formula; space group; system; method; result
Ag₂YTe₂F; Cmmm; -; DFT (PBEsol); volume 25.1 Å³/atom
Mn2PtPd5; P4/mmm; +1.6% biaxial strain in the (110) plane, other dimensions held; DFT (PBEsol); "density of states within about 0.2 eV of the Fermi level 1.061 states/eV per atom; spin polarisation near the Fermi level 2.45 %; largest spin moment on one atom 3.871 μB; energy relative to the unstrained cell 9.308 meV/atom; mean in-plane stress, positive in tension 6.340 GPa"
GeSi2C2; R3m; -; rev-vdW-DF2; "lattice constant a 2.911 Å; lattice constant c 53.25 Å; density 3.897 g/cm³; mean distance to the nearest neighbour 1.912 Å"
Eu3Rh2Si2; Pbcm; -; PBE+U; net moment 3.03 μB/atom